Computed values

polar orthorhombic hafnium(IV) oxide (Pca2$_{1}$), Y$_{Hf}$-Y$_{Hf}$ pair, ground-state structure at each charge state q by DD-r2SCAN (remark: not checked against measurements) => P$_{min}$ (q = 0), lowest principal value of the elastic dipole tensor P$_{ij}$ (P > 0 for expansion) 19.5 eV, second-largest principal component of the elastic dipole tensor for charge state 0 (positive if the defect expands the lattice) 29.2 eV, largest principal value of the elastic dipole tensor in charge state 0 (positive for lattice expansion) 32.3 eV
TiSi (Pnma), Mg migration by the vacancy mechanism, on Si's site, paired with a vacancy of Si, axes b < c < a by RPBE on r2SCAN geometries (remark: not checked against measurements) => binding energy of the solute–vacancy pair (positive values mean binding) 0.06 eV
aluminium arsenide (F$\bar{4}$3m), held under 2 GPa of isotropic tension by r2SCAN => a-axis lattice constant 5.728 angstrom [measured: AlAs (cubic, F-43m) at ambient pressure: a = 5.66 Å (single crystal, 300 K)]
In-Ga-O in the amorphous phase (In:Ga at. ratio 2:1), O atom (bonded to 3 In and 1 Ga; 3.33 Å from the defect) at interstitial H (charge -1; as H on metal; nearest metals In at 1.9 Å, In at 2.0 Å, In at 2.3 Å, Ga at 3.2 Å and In at 3.3 Å) by r2SCAN (remark: such values missed their lab check; a learned potential made the glass; usually not the lowest form at this charge) => C_Q(¹⁷O) -2.62 MHz, electric field gradient asymmetry parameter 0.47